Calculated properties

Calculations on SiBrI3 + HI → SiI4 + HBr (gas-phase protonolysis) with PBE0-D3(BJ)//ωB97X-D3(BJ) yield a Δ_rH(298 K) of 6.1 kJ mol⁻¹.
With PBE0-D3(BJ)//ωB97X-D3(BJ), we obtain for the gas-phase protolysis SiBr2Cl2 + HCl → SiBrCl3 + HBr a Δ_rH(298 K) of -4.9 kJ mol⁻¹.
With r²SCAN-D4//ωB97X-D3(BJ), we obtain for the gas-phase protolysis SiH(N(CH3)2)3 + HI → SiHI(N(CH3)2)2 + HN(CH3)2 a Δ_rH(298 K) of -25.1 kJ mol⁻¹.
Calculations on the gas-phase abstraction Ru(C6H6)(chd) + O → Ru(cyclo[CH2CHCHCHCHCH])(C6H6) + OH (chd: 1,3-cyclohexadiene) with ωB97M-V//ωB97X-D3(BJ) (remark: this method missed its lab check on transition metals' reaction enthalpies) yield a Δ_rH(298 K) of -76.8 kJ mol⁻¹, a Gibbs free energy of reaction at 100 °C and 1 bar of -87.7 kJ mol⁻¹, a Gibbs free energy of reaction at 200 °C and 1 bar of -90.8 kJ mol⁻¹, a Gibbs free energy of reaction at 300 °C and 1 bar of -94.0 kJ mol⁻¹ and a Gibbs free energy of reaction at 400 °C and 1 bar of -97.2 kJ mol⁻¹.
Calculations on the gas-phase protonolysis Al(CH3CH(CH3)O)(CH3)2 + CH3CH2OH → Al(CH3CH(CH3)O)(CH3CH2O)(CH3) + CH4 with PBE0-D3(BJ)//ωB97X-D3(BJ) yield a Δ_rH(298 K) of -134.7 kJ mol⁻¹.
With r²SCAN-D4//ωB97X-D3(BJ), we obtain for the gas-phase abstraction Co(EtCp)2 + OH → Co(cyclo[C(CH2CH2)CHCHCHCH])(EtCp) + H2O (remark: the same calculation in ωB97M-V missed its lab check on transition metals' reaction enthalpies; a species has a lower, rearranged form) a Δ_rH(298 K) of -77.8 kJ mol⁻¹.
With ωB97M-V//ωB97X-D3(BJ), we obtain for the gas-phase protolysis Ti(CH3)2Cp2 + CH3OH → Ti(CH3O)(CH3)2Cp + CpH (remark: this method missed its lab check on transition metals' reaction enthalpies) a Δ_rH(298 K) of -5.6 kJ mol⁻¹, a Gibbs free energy of reaction at 100 °C and 1 bar of -21.5 kJ mol⁻¹, a Gibbs free energy of reaction at 200 °C and 1 bar of -25.1 kJ mol⁻¹, a Gibbs free energy of reaction at 300 °C and 1 bar of -28.6 kJ mol⁻¹ and a Gibbs free energy of reaction at 400 °C and 1 bar of -32.0 kJ mol⁻¹.
Calculations on the O-atom transfer Pt(CH2CHCH2)2(g) + N2O(g) → PtO(CH2CHCH2)2(g) + N2(g) with PW6B95-D3(BJ)//ωB97X-D3(BJ) (remark: the same calculation in ωB97M-V missed its lab check on transition metals' reaction enthalpies; a species has a lower, rearranged form) yield a Δ_rH(298 K) of 19.6 kJ mol⁻¹.